Computed values

Formula & Space group & Case & Theory & Remark & Result \\
\hline
AuAg2 & I4/mmm & neutral Ag vacancy, 27-atom cell & LDA & - & electronic DOS in a window of about ±0.4 eV centered on the Fermi energy 0.256 states/eV per atom \\
VNbRbCsN₄ & F4̄3m & - & PBEsol & - & modulus of rigidity (Hill average) 33.31 GPa; VRH Young's modulus 90.42 GPa; elastic tensor component C11 133.3 GPa; elastic tensor component C12 91.95 GPa; elastic tensor component C44 45.86 GPa; maximum phonon frequency at Γ (simulation cell) 1072 cm-1 \\
kusachiite (copper bismuth oxide) & - & Si-for-Cu substitution, 1/4 substitution & r²SCAN & not the ground state & unit-cell parameter a 8.520 Å; unit-cell edge length c 5.855 Å; mean dopant-site bond length (CN = 4) 1.710 Å; per-atom volume change ΔV/V0 0.665 % \\
RhCs₄O₄ & C2/m & N-for-O substitution, 1/16 substitution & LDA & - & total spin moment per cell 9 μB; maximum atom-resolved spin moment 1.493 μB \\
GaBa₅ (110) & P4/mmm & d_slab = 5.8 Å & PET-MAD-S 1.6 (machine-learned potential) & - & surface energy γ 0.32 J m⁻² \\
ScAgP2Se6 & - & sheet & HSE06 & - & calculated largest eigenvalue gap in the neighborhood of the Fermi level 2.736 eV; calculated ε(lowest unoccupied) − ε(highest occupied) 2.736 eV \\
Au₂CaSi₂ & I4/mmm & - & PBEsol & - & electronic DOS in a window of about ±0.4 eV centered on the Fermi energy 0.293 states/eV per atom \\
Ru₂W₂NbTa₃ & Pmm2 & neutral Ta vacancy (site 2 of 3), vs. pure elements, 32 atoms/cell & r²SCAN & - & energy of formation 4.29 eV \\